Computed values

Within r2SCAN+rVV10, CsP₃Si₉ (Pmmn) is found to have a formation energy of -0.19 eV per atom.
Within DFT-r2SCAN, PtSiSn (F4̄3m) is found to have a formation energy of -0.29 eV per atom.
Within DFT-HSE06, GaNaO₃Sr (Cc) is found to have a calculated Eg of 4.49 eV.
Within r2SCAN+rVV10, a (0001) slab of STa₂Te₃ (P3̄m1) is found to have a work function Φ of 5.05 eV.